DFT results

CsKNa2Te2 [P4mm]
functional: r2SCAN+rVV10
enthalpy of formation: -1.20 eV atom⁻¹

Rb<sub>2</sub>CaP<sub>2</sub>O<sub>6</sub> [#166]
functional: r2SCAN meta-GGA
ΔE<sub>hull</sub>: 0.0 meV per atom
cohesive energy E<sub>c</sub>: 5.14 eV atom⁻¹
density: 3.58 g/cc

La<sub>2</sub>CuZn<sub>3</sub>Ge<sub>4</sub> [#115]
functional: r2SCAN meta-GGA
density of electronic states at ε<sub>F</sub>: 0.21 per eV per atom

Ba5SrPt3 [P2/m]
functional: r2SCAN meta-GGA
average volume per atom: 42.6 Å^3/atom

SrBiPaO<sub>2</sub> [#107]
functional: r2SCAN meta-GGA
V<sub>zz</sub> at the Sr nucleus: -1.85 ×10²¹ V/m²
asymmetry parameter of the electric field gradient at Sr: 0.00
abs(C<sub>Q</sub>) for Sr: 13.6 MHz
position of the highest-frequency peak in the strontium NQR spectrum: 2.27 MHz
V<sub>zz</sub> at the Bi nucleus: -19.1 ×10²¹ V/m²
asymmetry parameter of the electric field gradient at Bi: 0.00

fcc copper
functional: r2SCAN meta-GGA
enthalpy of formation: 0.00 eV atom⁻¹

Hf<sub>2</sub>TiSe<sub>4</sub> [#12]
functional: r2SCAN meta-GGA
remark: metallic, and in good metals electrons carry most of the heat
K/G: 1.55
longitudinal sound velocity: 4.09 km s⁻¹
S-wave velocity V<sub>S</sub>: 2.41 km s⁻¹
mean sound velocity v<sub>m</sub>: 2.67 km s⁻¹
T<sub>Debye</sub>: 285 K
minimum lattice thermal conductivity κ<sub>min</sub>: 0.64 W/(m K)

CaPt<sub>3</sub>Sn<sub>2</sub> [#191]
functional: r2SCAN meta-GGA
real part of the dielectric constant at a wavelength of 633 nm: -6.8
imaginary relative permittivity (2nk) at 633 nm: 17

YScW<sub>2</sub>N<sub>6</sub> [#15]
functional: r2SCAN meta-GGA
elastic stiffness constant C<sub>46</sub>: -14.5 GPa

Y<sub>3</sub>Mg<sub>2</sub>Au<sub>3</sub>Sn [#38]
functional: r2SCAN meta-GGA
absorption cross section per unit volume of a small sphere in water from 400 to 700 nm: 18 μm²/μm³
absorption cross section per unit volume of a small sphere in water from 700 to 1350 nm: 4.9 μm²/μm³

AcNb<sub>6</sub>Cl<sub>18</sub> [#148]
functional: HSE06 hybrid DFT
calculated bandgap energy: 0.67 eV

Ti<sub>2</sub>V<sub>3</sub>Ru [#194]
functional: r2SCAN meta-GGA
shear modulus: 74.7 GPa
Young's modulus E: 198 GPa
lateral contraction ratio ν: 0.32
density: 6.56 g/cc
bulk modulus: 188 GPa
universal elastic anisotropy (A<sub>U</sub>): 0.06

ScSn<sub>2</sub> [#141]
functional: r2SCAN meta-GGA
elastic stiffness constant C<sub>11</sub>: 120 GPa
elastic stiffness constant C<sub>12</sub>: 67.5 GPa
elastic stiffness constant C<sub>13</sub>: 40.7 GPa
elastic stiffness constant C<sub>33</sub>: 94.5 GPa
elastic stiffness constant C<sub>44</sub>: 38.9 GPa
elastic stiffness constant C<sub>66</sub>: 61.6 GPa

SrTiPt [#129]
functional: r2SCAN meta-GGA
abs(C<sub>Q</sub>) for Ti: 16.0 MHz
position of the highest-frequency peak in the titanium NQR spectrum: 3.42 MHz

Ag12In3Sn [P4/mmm], 119Sn Mössbauer spectrum
functional: r2SCAN meta-GGA
chemical isomer shift of tin relative to SnO<sub>2</sub> or CaSnO<sub>3</sub>: 2.11 mm/s
quadrupole splitting (QS) at the Sn site: -0.10 mm/s

Ba2Rh3O9 [I23]
functional: r2SCAN meta-GGA
average volume per atom: 14.8 Å^3/atom

Pb<sub>3</sub>TiO<sub>5</sub> [#4]
functional: r2SCAN meta-GGA
O 2p orbital occupancy per atom: 4.9
VBM-referenced center of mass of the occupied O 2p partial DOS: -2.37 eV

Ba2ScTaS6 [R-3m]
functional: r2SCAN shifted to the HSE06 gap
n<sub>⊥c</sub> (λ = 589 nm): 3.72
refractive index for 589 nm light polarised parallel to the c-axis: 3.65

BaRhRuO6 [P312]
functional: r2SCAN meta-GGA
mean local plus induced spin moment per Rh atom: 0.86 μB
mean local plus induced spin moment per Ru atom: 1.85 μB

SrPd<sub>3</sub> [#166]
functional: r2SCAN meta-GGA
K<sub>0</sub>: 104 GPa

K3Pu(PO4)2 [P21/m]
functional: r2SCAN+U
ΔE<sub>hull</sub>: 0.0 meV per atom
density: 4.55 g/cc

Sc7P3 [P63mc]
functional: r2SCAN meta-GGA
Sc 3d projected DOS at the Fermi level (states/eV per Sc atom): 0.70
P 3p projected DOS at the Fermi level (states/eV per P atom): 0.044

Cd<sub>6</sub>TiO<sub>8</sub> [#225]
functional: r2SCAN shifted to the HSE06 gap
n(0): 2.19
high-frequency dielectric constant: 4.79
n(589 nm): 2.31
optical absorption edge at 1 μm⁻¹ (direct transitions only): 2.76 eV
calculated absorption onset energy minus bandgap: 1.09 eV
optical absorption edge at 10 μm⁻¹ (direct transitions only): 3.72 eV

Bi<sub>3</sub>InSn<sub>2</sub>Se<sub>8</sub> [#12], 119Sn Mössbauer spectroscopy
functional: r2SCAN+rVV10
chemical isomer shift of tin relative to SnO<sub>2</sub> or CaSnO<sub>3</sub>: 3.49 mm/s
quadrupole splitting (QS) at the Sn site: 1.16 mm/s
V<sub>zz</sub> at the Sn nucleus: -14.0 ×10²¹ V/m²
asymmetry parameter of the electric field gradient at Sn: 0.01